First-principles data

Task: estimate the r2SCAN+D4 result for the (11-22) surface of TeI (space group P-3m1).
Answer: surface formation energy 0.17 J/m^2

Task: estimate the r²SCAN result for MgFe17Zn8 (space group P4/m, #83).
Answer: magnetic moment 1.75 μ_B/atom

Task: estimate the r²SCAN result for the τ1-Fe3Al3Si2(10-1) surface (remark: on (10−1), N next to Al, H to Fe).
Answer: ΔE‡_diss(NH3*, r²SCAN) 1.03 eV and energy of the NH3 dissociation transition state with the r2SCAN functional -0.29 eV

Q: What does r²SCAN give for Sr2Pd6Si (space group Fm-3m, #225)?
A: The mean atomic volume is 18.5 Å³ per atom.